DFT results

| crystal | case | method | remark | result |
|---|---|---|---|---|
| isolated MgO(110) slab of 7 cation planes built from the B1 (Fm-3m) phase | bare | r2SCAN+rVV10 | not checked against measurements | ECoN in cation layer 1 from the surface (mean of both sides) 3.9; ECoN in cation layer 2 from the surface (mean of both sides) 5.9; ECoN in cation layer 3 from the surface (mean of both sides) 6.0; ECoN in cation layer 4 from the surface (mean of both sides) 6.0 |
| the gas-phase dissociation AlF(NH2)⁺ → AlF + NH2⁺ | - | ωB97M-V//ωB97X-D3(BJ) | not checked against measurements | energy of dissociation at 0 K 5.80 eV |
| clean Pt(111) surface | Cl atom (in Cl2MoO; bonded to Mo; one of 2 alike) of the adsorbed product of the step MoO2Cl2 → MoOCl2* + O*, coverage 0.94 per nm² | RPBE ΔSCF on r2SCAN+rVV10 geometries | its lab check passed, but had no case like this; the program warned about the relaxation's electronic state; the product may have lower forms | Cl 2p3/2 BE (vs. EF, one-point calibration to experiment) 197.95 eV |
| Si3Ge:B (P-4m2, 4.17% of Si sites, [B] = 1.5×10²¹ cm⁻³) | ordered alloy, periodic array of neutral dopants, site beside 4 Si, at the undoped r2SCAN lattice, site symmetry -42m, no spin-orbit coupling | HSE06 on r2SCAN geometries | this method missed its lab check; another form is close in energy, and other methods may prefer it | calculated Δ(EC − EV) on doping for the host-like band edges -0.143 eV |